DFT results

the reaction N2H4* → 2 NH2* on Ru(10-15); harmonic transition-state theory on r2SCAN+rVV10//rev-vdW-DF2 (remark: the same calculation in rev-vdW-DF2 missed its lab check on barriers); log10 of the forward rate constant in s⁻¹ (200 °C) 9.9; log10 of the forward rate constant in s⁻¹ (300 °C) 10.6; log10 of the forward rate constant in s⁻¹ (400 °C) 11.0; log10 of the backward rate constant in s⁻¹ (300 °C, per site at unit coverages) -12.7; log10 of the reaction probability per collision from the gas (300 °C) 0.0
ferroelectric orthorhombic hafnium dioxide, O vacancy, O site, CN = 4 (Hf), d_avg = 2.18 Å, M = 0 μB (q = +2), 1 μB (q = +1), metastable at q = +1; r2SCAN + one-dimensional multiphonon theory with HSE06 coupling (remark: such values missed their lab check badly, and real capture can be far faster); direct multiphonon capture cross-section at 300 K (hole capture at charge +1) 2.1e-23 cm²